| compound | space group | functional | lowest photon energy with direct absorption coefficient α_dir ≥ 1 μm⁻¹ [eV] | calculated absorption onset relative to the band gap [eV] | lowest photon energy with direct absorption coefficient α_dir ≥ 10 μm⁻¹ [eV] | linear absorption coefficient (direct transitions, 589 nm) [per μm] | ideal solar conversion efficiency of a 0.5 micron thick PV cell without phonon-assisted absorption [%] |
|---|---|---|---|---|---|---|---|
| Ag(NH3)CN | Pbcm | r²SCAN+rVV10 shifted to the HSE06 gap | 3.44 | 0.40 | 3.79 | 0.00 | 1.3 |